Task: estimate the r2SCAN result for InAl2Sb3 (space group P3m1) (carriers: holes, per-atom: 0.05).
Answer: r2SCAN superconducting transition temperature at a doping of 0.05 holes per atom 0.0 K, r2SCAN superconducting transition temperature from anisotropic theory with 0.05 holes per atom 0.0 K, e-ph coupling parameter for 0.05 doped holes per atom using the r²SCAN functional 0.23 and r2SCAN ω_ln for hole doping of 0.05 per atom 11.0 meV

Task: estimate the r2SCAN result for In2TeSe (space group R3m) (carriers: holes, per-atom: 0.05).
Answer: r2SCAN superconducting transition temperature at a doping of 0.05 holes per atom 0.0 K, r2SCAN superconducting transition temperature from anisotropic theory with 0.05 holes per atom 0.0 K, e-ph coupling parameter for 0.05 doped holes per atom using the r²SCAN functional 0.18 and r2SCAN ω_ln for hole doping of 0.05 per atom 7.9 meV

Q: What does r2SCAN give for BiRh2AsTe2 (space group P21) (carriers: holes, per-atom: 0.05)?
A: The r2SCAN superconducting transition temperature at a doping of 0.05 holes per atom is 1.4 K, the r2SCAN superconducting transition temperature from anisotropic theory with 0.05 holes per atom is 1.5 K, the e-ph coupling parameter for 0.05 doped holes per atom using the r²SCAN functional is 0.47 and the r2SCAN ω_ln for hole doping of 0.05 per atom is 14.0 meV.